First-principles data

Calculations on a nitrogen atom occupying an oxygen lattice site in Y3ScO6 (R-3) (site (0.03, 0.21, 0.4), multiplicity 18, Wyckoff letter f) with r²SCAN with HSE06 band edges yield an emission width at 300 K (electron capture at charge 0) of 0.65 eV.
Calculations on the (1 1 0) surface of BaMg2PtAg (I4mm) (terminated by a half layer of Mg, with BaPtAg beneath) with DFT (r2SCAN) yield a work function of 3.2 eV.